formula & space group & functional & remark & result \\
\hline
Li2BaSnSTeSe2 & Cm & r²SCAN & - & hole eff. mass (directional harmonic avg.) 0.824 m_e \\
Cu$_{6}$Fe$_{2}$ZrS$_{8}$ & P$\bar{4}$m2 & MACE-MPA-0 (machine-learned potential) & not the ground state & heat of formation -0.5 eV per atom \\